crystal	space group	functional	electronic DOS in a window of about ±0.2 eV centered on the Fermi energy [states/eV per atom]	mean Fermi velocity ⟨vF⟩ [10⁵ m/s]	directionally averaged bare plasma frequency [eV]	intraband plasma energy for polarisation parallel to the basal plane [eV]	unscreened plasma frequency along c [eV]	direction-averaged ρλ [10⁻¹⁶ Ω m²]
Nb₂PtPd	#139	r2SCAN meta-GGA	0.689	5.601	6.637	6.727	6.454	7.699